First-principles data

CdCuPd₂ in Fm-3m (on the lattice of ZnPd2Cu) was studied in DFT-PBEsol, where its density of states within about 0.2 eV of the Fermi level equals 0.194 states/eV per atom and its mean Fermi velocity equals 9.319 10⁵ m/s.

Pd₂Ti₃W in Cmmm was studied in DFT-HSE06, where its density of states within about 0.2 eV of the Fermi level equals 0.712 states/eV per atom.

Ba₂Pb₂RhRu in P-4m2 was studied in BEEF-vdW, where its density of states within about 0.2 eV of the Fermi level equals 0.883 states/eV per atom, its shear modulus (Hill average) equals 16.39 GPa, its Young's modulus (Hill average) equals 41.94 GPa, its elastic constant C11 equals 73.24 GPa, its elastic constant C12 equals 29.49 GPa and its elastic constant C13 equals 16.42 GPa.

Si₆TaTiW in Fmm2 was studied in HSE12s, where its density of states within about 0.2 eV of the Fermi level equals 0.201 states/eV per atom.